Sr2TiSnO6 (P4/mmm), +1% uniaxial strain along [100] / MACE-MPA-0 (machine-learned potential) / strain-induced change in total energy 0.928 meV/atom / uniaxial normal stress (compression negative) 2.269 GPa
Hf$_3$O$_8$V (Pmm2) / LDA / maximum spin magnetic moment on a single atom 0.978 Bohr magnetons
Ge$_2$Se$_8$SnZr (Pmm2), at 8 GPa / PBE+D3(BJ) / maximum first-shell bond length around selenium 2.751 angstrom / ΔV/V$_0$ -13.13 %
Br$_2$Cr$_2$OTe (Pmm2) / rev-vdW-DF2 / magnetization M 1.06 Bohr magnetons per atom